DFT results

Crystal & Space group & System & Theory & Remark & Result \\
\hline
Hg2Zn3S2Te3 & R3m & - & Stillinger-Weber (force field) & - & C$_{44}$ 20.89 GPa; Poisson's ratio ν$_{H}$ in the Hill approximation 0.344; polycrystalline longitudinal sound velocity 3.852 km s⁻¹; speed of sound (shear waves, polycrystal) 1.879 km s⁻¹; Θ$_{D}$ (elastic) 210.3 K \\
tetragonal CuZr$_{2}$Sb$_{3}$ & P$\bar{4}$m2 & - & r²SCAN+rVV10 & - & calculated E$_{g}$ 0.00 eV \\
hexagonal BaNbAs$_{2}$ & P6$_{3}$/mmc & - & SevenNet-l3i5 (machine-learned potential) & - & E$_{form}$ -0.74 eV per atom \\
rhombohedral CaPd$_{4}$O$_{8}$ & R$\bar{3}$m & -1.5% (0001) biaxial strain & BEEF-vdW & - & volume per atom 14.5 Å³/atom \\
rhombohedral ordered In$_{0.5}$Ga$_{0.5}$P$_{0.25}$Sb$_{0.75}$ & R$\bar{3}$m & - & SevenNet-0 (machine-learned potential) & - & VRH shear modulus G 15.15 GPa; polycrystalline Young's modulus (Hill) 41.04 GPa; C$_{11}$ 68.56 GPa; C$_{12}$ 37.03 GPa; C$_{13}$ 37.98 GPa; C$_{33}$ 59.96 GPa \\
monoclinic In$_{8}$Al$_{2}$P$_{8}$BiSb & Pm & - & HSE12 & - & calculated smallest direct gap 0.809 eV \\
triclinic C$_{2}$H$_{8}$ClN$_{5}$O & P$\bar{1}$ & -4.5% [001] uniaxial strain, lateral dimensions fixed & HSE06+D3(BJ) & - & calculated smallest direct gap 5.952 eV \\
tetragonal rutile VO$_{2}$ & - & +3% axial strain in the [110] direction & BEEF-vdW & - & magnetization M 0.33 μB per atom \\
CO2 & P42/mnm & at 2 GPa & HSE06+D3 & doubtful: two programs disagree under rVV10 & volume change -14.93 % \\
rhombohedral Zr$_{4}$Ir$_{2}$Co & R$\bar{3}$m & - & PET-OMat-S (machine-learned potential) & - & volume per atom 19.3 Å³/atom \\
MgIrLi2 & P4/mmm & - & LDA & - & lowest optical phonon frequency at Γ (imaginary shown as negative) 176.5 cm-1 \\
Na2ScRuO6 & P4/mmm & P4/mmm order with 67% unlike pairs & HSE06 & - & magnetization M 0.10 μB per atom \\